Simulation summary

According to r²SCAN, a Ga atom (bonded to 4 O; 2.96 Å from the defect) at an O vacancy (charge +2; the missing O was bonded to 4 Zn; nearest metals Zn at 1.8 Å, Zn at 2.1 Å, Zn at 2.4 Å, Zn at 2.5 Å and Ga at 3.0 Å) in amorphous oxide of Ga and Zn in the atomic ratio 1:1 (remark: such values missed their lab check; a learned potential made the glass) has a quadrupole coupling C_Q of ⁷¹Ga of 17.7 MHz and a field-gradient asymmetry η of 0.28.
At the HSE06 on r²SCAN geometries level, a Ga atom (bonded to 4 O; 2.71 Å from the defect) at an O vacancy (charge +2; the missing O was bonded to 2 In and 2 Zn; nearest metals Zn at 2.2 Å, Zn at 2.2 Å, Ga at 2.7 Å, In at 2.8 Å and In at 2.9 Å) in amorphous In-Ga-Zn oxide (In:Ga:Zn = 1:1:4) (remark: such values missed their lab check; a learned potential made the glass) shows a quadrupole coupling C_Q of ⁷¹Ga of 14.4 MHz.
At the r²SCAN with semicore states level, a Ga atom (bonded to 4 O at 1.83 to 1.87 Å) (the 3rd highest in coupling of 3 such) in amorphous Ga-Zn oxide (Ga:Zn = 5:1) (defect-free, quenched sample 4) (remark: such values missed their lab check; a learned potential made the glass) shows a quadrupole coupling C_Q of ⁷¹Ga of -18.3 MHz.
According to r²SCAN, a Ga atom (bonded to 5 O; 3.89 Å from the defect) at interstitial H (charge +1; as a hydroxyl; nearest metals Ga at 2.4 Å, Ga at 2.5 Å, Ga at 3.0 Å, Ga at 3.1 Å and Ga at 3.2 Å) in amorphous Ga2O3 (remark: such values missed their lab check; a learned potential made the glass; the sign means little, as η is near 1) has a quadrupole coupling C_Q of ⁷¹Ga of 8.8 MHz and a field-gradient asymmetry η of 0.92.
At the LAK on r²SCAN geometries level, a Ga atom (bonded to 4 O; 3.98 Å from the defect) at an O vacancy holding one H (charge -1; as H on metal; the missing O was bonded to 1 In and 2 Ga; nearest metals Ga at 1.6 Å, In at 1.7 Å, Ga at 2.2 Å, Ga at 3.3 Å and In at 3.4 Å) in amorphous oxide of In and Ga in the atomic ratio 1:5 (remark: such values missed their lab check; a learned potential made the glass; metals trap two of the electrons, and in HSE06 such forms are almost never as stable as charge +1; includes a lasting rearrangement of the glass) shows a quadrupole coupling C_Q of ⁷¹Ga of -16.3 MHz.
According to HSE06 on r²SCAN geometries, a Ga atom (bonded to 4 O; 2.55 Å from the defect) at interstitial H (charge -1; as H on metal; nearest metals Zn at 1.7 Å, Ga at 1.9 Å, Zn at 2.4 Å, Ga at 2.5 Å and In at 3.4 Å) in amorphous phase of In-Ga-Zn-O with 1:2:1 cation stoichiometry (remark: such values missed their lab check; a learned potential made the glass; usually not the lowest form at this charge) has a quadrupole coupling C_Q of ⁷¹Ga of 17.6 MHz.
At the LAK on r²SCAN geometries level, a Ga atom (bonded to 4 O and 1 H; to 4 O without the defect; 1.91 Å from the defect) at interstitial H (charge -1; as H on metal; nearest metals In at 1.8 Å, Ga at 1.9 Å, Ga at 2.3 Å, In at 2.6 Å and Ga at 3.7 Å) in amorphous phase of In-Ga-Zn-O with 3:2:1 cation stoichiometry (remark: such values missed their lab check; a learned potential made the glass; usually not the lowest form at this charge; includes a lasting rearrangement of the glass) shows a quadrupole coupling C_Q of ⁷¹Ga of -10.0 MHz.
At the r²SCAN with semicore states level, a Ga atom (bonded to 5 O at 1.89 to 2.05 Å) in amorphous oxide of In and Ga in the atomic ratio 1:2 (quenched, defect-free, sample ID 5) (remark: such values missed their lab check; a learned potential made the glass; the sign means little, as η is near 1) shows a quadrupole coupling C_Q of ⁷¹Ga of 20.7 MHz.
According to LAK on r²SCAN geometries, a Ga atom (bonded to 4 O; 2.42 Å from the defect) at interstitial H (charge -1; as a hydroxyl; nearest metals Zn at 2.4 Å, Ga at 2.4 Å, Zn at 2.4 Å, Zn at 2.7 Å and Ga at 3.1 Å) in amorphous In-Ga-Zn oxide (In:Ga:Zn = 2:1:3) (remark: such values missed their lab check; a learned potential made the glass; it may ionize in a larger cell; metals trap two of the electrons, and in HSE06 such forms are almost never as stable as charge +1) has a quadrupole coupling C_Q of ⁷¹Ga of 24.6 MHz.
According to r²SCAN, a Ga atom (bonded to 4 O; to 5 O without the defect; 2.47 Å from the defect) at an O vacancy holding one H (charge +1; as H on metal; the missing O was bonded to 2 Ga and 1 Zn; nearest metals Ga at 2.1 Å, Zn at 2.4 Å, Ga at 2.5 Å, Ga at 2.6 Å and Zn at 3.2 Å) in amorphous oxide of Ga and Zn in the atomic ratio 2:1 (remark: such values missed their lab check; a learned potential made the glass) has a quadrupole coupling C_Q of ⁷¹Ga of 14.7 MHz and a field-gradient asymmetry η of 0.66.
At the LAK on r²SCAN geometries level, a Ga atom (bonded to 4 O; 3.77 Å from the defect) at an O vacancy (charge 0; the missing O was bonded to 1 Ga and 2 Zn; nearest metals Zn at 1.3 Å, Ga at 1.6 Å, Zn at 1.7 Å, Zn at 3.4 Å and Ga at 3.5 Å) in amorphous Ga-Zn oxide (Ga:Zn = 1:2) (remark: such values missed their lab check; a learned potential made the glass; the sign means little, as η is near 1) shows a quadrupole coupling C_Q of ⁷¹Ga of 10.2 MHz.
At the LAK on r²SCAN geometries level, a Ga atom (neighbours O at 1.83, 1.88 and 1.88 Å; H at 1.58 Å; nearest metal Zn at 2.99 Å; 1.58 Å from the defect) at interstitial H (charge -1; as H on metal; nearest metals Ga at 1.6 Å, Ga at 2.1 Å, In at 3.1 Å, Ga at 3.3 Å and Ga at 3.4 Å) in amorphous phase of In-Ga-Zn-O with 1:4:1 cation stoichiometry (remark: such values missed their lab check; a learned potential made the glass; usually not the lowest form at this charge; includes a lasting rearrangement of the glass) shows a quadrupole coupling C_Q of ⁷¹Ga of 20.7 MHz and a field-gradient asymmetry η of 0.20.
According to HSE06 on r²SCAN geometries, a Ga atom (bonded to 4 O; 3.55 Å from the defect) at an O vacancy (charge 0; the missing O was bonded to 1 In and 2 Ga; nearest metals In at 1.5 Å, Ga at 1.8 Å, Ga at 2.5 Å, Ga at 3.0 Å and Ga at 3.6 Å) in amorphous In-Ga oxide (In:Ga = 1:1) (remark: such values missed their lab check; a learned potential made the glass) has a quadrupole coupling C_Q of ⁷¹Ga of 15.3 MHz.
According to r²SCAN, a Ga atom (bonded to 5 O; 3.89 Å from the defect) at interstitial H (charge +1; as a hydroxyl; nearest metals Ga at 2.4 Å, Ga at 2.6 Å, In at 2.7 Å, Ga at 2.8 Å and Ga at 3.0 Å) in amorphous phase of In-Ga-Zn-O with 2:3:1 cation stoichiometry (remark: such values missed their lab check; a learned potential made the glass) has a quadrupole coupling C_Q of ⁷¹Ga of 11.4 MHz and a field-gradient asymmetry η of 0.75.
According to LAK on r²SCAN geometries, a Ga atom (bonded to 4 O; to 5 O without the defect; 2.64 Å from the defect) at interstitial H (charge +1; as a hydroxyl; nearest metals Ga at 2.4 Å, Ga at 2.6 Å, In at 2.8 Å, In at 3.1 Å and Zn at 3.3 Å) in low-density a-InGaZnO$_4$ model with ρ = 5.24 g·cm⁻³ (remark: such values missed their lab check; a learned potential made the glass; includes a lasting rearrangement of the glass) has a quadrupole coupling C_Q of ⁷¹Ga of 20.2 MHz.
According to r²SCAN, a Ga atom (bonded to 5 O; to 6 O without the defect; 2.21 Å from the defect) at an O vacancy holding two H (charge +2; as one H on metal and a hydroxyl; the missing O was bonded to 3 In and 1 Ga; nearest metals In at 2.1 Å, Ga at 2.2 Å, In at 2.2 Å, In at 2.5 Å and In at 3.4 Å) in amorphous oxide of In and Ga in the atomic ratio 3:1 (remark: such values missed their lab check; a learned potential made the glass) has a quadrupole coupling C_Q of ⁷¹Ga of -15.0 MHz and a field-gradient asymmetry η of 0.82.
At the r²SCAN level, a Ga atom (bonded to 4 O; 3.73 Å from the defect) at an O vacancy (charge +2; the missing O was bonded to 2 In and 2 Zn; nearest metals Zn at 2.2 Å, In at 2.5 Å, Zn at 2.6 Å, In at 2.7 Å and Zn at 3.6 Å) in amorphous phase of In-Ga-Zn-O with 3:1:1 cation stoichiometry (remark: such values missed their lab check; a learned potential made the glass) shows a quadrupole coupling C_Q of ⁷¹Ga of 11.7 MHz and a field-gradient asymmetry η of 0.66.
According to r²SCAN with semicore states, a Ga atom (bonded to 5 O at 1.84 to 2.09 Å) in amorphous oxide of In and Ga in the atomic ratio 2:1 (quenched, defect-free, sample ID 5) (remark: such values missed their lab check; a learned potential made the glass) has a quadrupole coupling C_Q of ⁷¹Ga of -25.7 MHz.
At the r²SCAN level, a Ga atom (with a share of the trapped electrons; neighbours O at 1.85, 1.90 and 1.92 Å; nearest metal Zn at 2.57 Å; 1.43 Å from the defect) at an O vacancy (charge 0; the missing O was bonded to 1 Ga and 3 Zn; nearest metals Ga at 1.4 Å, Zn at 1.7 Å, Zn at 1.7 Å, Zn at 2.3 Å and Zn at 3.3 Å) in amorphous phase of In-Ga-Zn-O with 1:1:2 cation stoichiometry (remark: such values missed their lab check; a learned potential made the glass) shows a quadrupole coupling C_Q of ⁷¹Ga of -15.2 MHz and a field-gradient asymmetry η of 0.52.
At the LAK on r²SCAN geometries level, a Ga atom (bonded to 4 O at 1.82 to 1.88 Å) in amorphous phase of In-Ga-Zn-O with 5:1:3 cation stoichiometry (quenched, defect-free, sample ID 5) (remark: such values missed their lab check; a learned potential made the glass) shows a quadrupole coupling C_Q of ⁷¹Ga of -9.1 MHz.